First-principles data

Mg$_{2}$(O$_{2}$)F$_{5}$ (Cmmm, no. 65) / HSE06 hybrid DFT / calculated smallest direct gap: 2.25 eV
AgBi$_{2}$SbS$_{6}$ (R3, no. 146) / HSE06 hybrid DFT / calculated smallest direct gap: 1.47 eV / calculated electronic band gap E$_{g}$ with SOC included: 1.23 eV / calculated minimum direct band gap with spin-orbit coupling: 1.36 eV
RbCuTe (C2/m, no. 12) / HSE06 hybrid DFT / calculated smallest direct gap: 1.55 eV / calculated electronic band gap E$_{g}$ with SOC included: 1.42 eV / calculated minimum direct band gap with spin-orbit coupling: 1.50 eV
Rb$_{2}$KAsO$_{4}$ (I$\bar{4}$2m, no. 121) / HSE06 hybrid DFT / calculated smallest direct gap: 5.00 eV / calculated electronic band gap E$_{g}$ with SOC included: 4.78 eV
Li$_{8}$NbO$_{6}$ (P$\bar{1}$, no. 2) / HSE06 hybrid DFT / calculated smallest direct gap: 2.03 eV
LiCoTiSe3 (P21/m) / HSE06 hybrid DFT / calculated smallest direct gap: 0.85 eV
SrCaAsI (R3m, no. 160) / HSE06 hybrid DFT / calculated smallest direct gap: 2.42 eV / calculated electronic band gap E$_{g}$ with SOC included: 2.05 eV / calculated minimum direct band gap with spin-orbit coupling: 2.39 eV
PtICl$_{3}$ (C2/m, no. 12) / HSE06 hybrid DFT / calculated smallest direct gap: 1.37 eV / calculated electronic band gap E$_{g}$ with SOC included: 1.36 eV / calculated minimum direct band gap with spin-orbit coupling: 1.42 eV